{"formula": "Ba2CuTi2F14", "sg": "C2/c", "xc": "r2SCAN meta-GGA", "ΔE to next VB (same spin) [eV]": 0.00, "ΔE to VB top of opposite spin [eV]": 0.59}
{"formula": "C5H9GdN2O8", "sg": "C2221", "xc": "r2SCAN+rVV10", "ΔE to next VB (same spin) [eV]": 0.01}
{"formula": "Ag2F6V", "sg": "P42/mnm", "xc": "r2SCAN+U", "ΔE to next VB (same spin) [eV]": 0.14}
{"formula": "NaTcF5", "sg": "C2/c", "xc": "r2SCAN meta-GGA", "ΔE to next VB (same spin) [eV]": 0.44}
{"formula": "NiBr2", "sg": "R-3m", "xc": "r2SCAN+U+rVV10", "ΔE to next VB (same spin) [eV]": 0.00}
{"formula": "Ba2O6TaV", "sg": "I4/mmm", "xc": "r2SCAN+U", "ΔE to next VB (same spin) [eV]": 0.00}
{"formula": "CaNiSnO(PO4)2", "sg": "Pnma", "xc": "r2SCAN+U", "ΔE to next VB (same spin) [eV]": 0.00}
{"formula": "FeO4Se", "sg": "Pnma", "xc": "r2SCAN+U", "ΔE to next VB (same spin) [eV]": 0.00}
{"formula": "Rb2LiNp2Se6", "sg": "C2/m", "xc": "r2SCAN+rVV10", "ΔE to next VB (same spin) [eV]": 0.13}
{"formula": "Ag3Cl2F6Ru", "sg": "C2/m", "xc": "r2SCAN meta-GGA", "ΔE to next VB (same spin) [eV]": 0.00}
{"formula": "Ba3NiO9Sb2", "sg": "P-3m1", "xc": "r2SCAN+U", "ΔE to next VB (same spin) [eV]": 0.01}
{"formula": "Cl6Li2PuRb", "sg": "R-3", "xc": "r2SCAN+rVV10", "ΔE to next VB (same spin) [eV]": 0.18, "ΔE to VB top of opposite spin [eV]": 2.65}